First-principles data

crystal & symmetry & functional & formation energy [eV per atom] \\
\hline
MgAuZn2Se4 & I-42m & r2SCAN+SOC & -0.67 \\